Simulation summary

HSE06 on r2SCAN geometries run on non-crystalline InGaZnO4 formed by cooling at 3 kelvin per picosecond, O atom (neighbours Ga at 1.94 Å (which has 5 O), Ga at 1.99 Å (5 O), Zn at 2.06 Å (4 O), In at 2.22 Å (6 O); H at 2.24 Å; 2.24 Å from the defect) at interstitial H (charge 0; as H on metal; nearest metals In at 2.0 Å, Ga at 2.1 Å, Ga at 2.7 Å, Ga at 2.7 Å and In at 2.8 Å) (remark: a learned potential made the glass; the structure isn't a minimum in HSE06; this form is never the stable one in HSE06) finished: net s spin on the atom (in its PAW sphere) = 0.002 electrons, net p spin on the atom (in its PAW sphere) = 0.069 electrons